Computed values

harmonic transition-state theory on rev-vdW-DF2 run on the reaction Ru(tmm)(CO)3* + O* → Ru(tmm)(CO)2* + CO2* on Ru(10-15) precovered with 8.9 O per nm², 1.69 nm² cell, tmm: trimethylenemethane (remark: this method missed its lab check on clean surfaces' barriers; the layer rearranges into a higher form than its reference, and a lower one may exist; an adsorbed state may be short-lived; the layer rearranges into a lower form than its reference; the layer has a lower arrangement that the search missed; the barrier may be far too high, as the path may not begin at the reactant's lowest pose; the search may have missed a lower arrangement of the layer; the barrier may be too low, as DFT didn't follow the whole path; DFT didn't follow the whole path; may be too fast, as any rise to the separated fragments isn't counted) finished: log10 of the forward rate constant in site⁻¹ s⁻¹ at 200 °C and unit coverages = -4.2, log10 of the forward rate constant in site⁻¹ s⁻¹ at 300 °C and unit coverages = -1.2, log10 of the forward rate constant in site⁻¹ s⁻¹ at 400 °C and unit coverages = 0.9
harmonic transition-state theory on RPBE//rev-vdW-DF2 run on CH₃OH* → CH₃O* + H* on Ir(211) at an hfac precoverage of 1.6 nm⁻², 1.82 nm² cell, hfac: hexafluoroacetylacetonate finished: lg(k_fwd/s⁻¹) at 200 °C = 6.3, lg(k_fwd/s⁻¹) at 300 °C = 7.5, lg(k_fwd/s⁻¹) at 400 °C = 8.3, log10(k_rev/s⁻¹) at 300 °C, per site at unit coverages = 2.9
harmonic transition-state theory on optB88-vdW//rev-vdW-DF2 run on Rh(CH₂CHCH₂)(CO)₂* → Rh(CH₂CHCH₂)(CO)* + CO* on NH-precovered Rh(211) (7.5 NH/nm²), lateral cell area: 1.07 nm² (remark: the same calculation in rev-vdW-DF2 missed its lab check on clean surfaces' barriers; the layer rearranges into a higher form than its reference, and a lower one may exist; an earlier saddle may be higher; may be too fast, as any rise to the separated fragments isn't counted) finished: lg(k_fwd/s⁻¹) at 200 °C = 11.6, lg(k_fwd/s⁻¹) at 300 °C = 11.8, lg(k_fwd/s⁻¹) at 400 °C = 11.9, log10 of the reactive uptake coefficient at 300 °C, excluding site blocking by the layer = 0.0
harmonic transition-state theory on r²SCAN+rVV10//rev-vdW-DF2 run on the reaction MoO2F2* → MoOF2* + O* on Mo(110) precovered with 10.7 Si per nm², 1.12 nm² cell (remark: the same calculation in rev-vdW-DF2 missed its lab check on clean surfaces' barriers; the surface itself rearranges; an adsorbed state may be short-lived; the barrier may be too high, as the path starts above the reactants' lowest state; may be too fast, as any rise to the separated fragments isn't counted) finished: lg(k_fwd/s⁻¹) at 200 °C = 0.2, lg(k_fwd/s⁻¹) at 300 °C = 2.5, lg(k_fwd/s⁻¹) at 400 °C = 4.1